1. Sn2Ge2SeTe3 (Cm), +1.5% shear strain between [010] and [001]: PBEsol+SOC calculated lowest direct band-gap energy E_dir 0.334 eV
2. Zn3CdGa2N2O4 (P1), +1.5% uniaxial strain along [100]: DFT-PBEsol calculated lowest direct band-gap energy E_dir 0.698 eV
3. Y4AlSiNO8 (P21/c): DFT-HSE06 calculated lowest direct band-gap energy E_dir 5.415 eV
4. LaTaO4 (Cmc21), +1.5% uniaxial strain along [100]: DFT-r2SCAN calculated lowest direct band-gap energy E_dir 3.805 eV